| crystal | system | method | remark | C_Q(¹⁷O) [MHz] |
|---|---|---|---|---|
| a-InGaZnO4 (cooling rate 270 K/ps) | O atom (bonded to 2 In and 1 Zn at 1.90 to 2.13 Å), defect-free quenched configuration #4 | LAK on r²SCAN geometries | such values missed their lab check; a learned potential made the glass | 3.98 |